DFT results

formula	case	method	Hirshfeld charge on Cr [e]	minimum Hirshfeld charge on a single CO ligand [e]	most positive Hirshfeld fragment charge of any coordinated CO [e]	phosphine ligand charge (Hirshfeld) [e]	Hirshfeld Nα − Nβ for the Cr atom	minimum stockholder (Hirshfeld) spin population summed over C and O of one carbonyl ligand
gaseous Cr(CO)5(PH3)⁺	doublet, cation of: pentacarbonyl(phosphine)chromium	ωB97X-D3(BJ)	0.25	0.08	0.12	0.33	0.86	0.02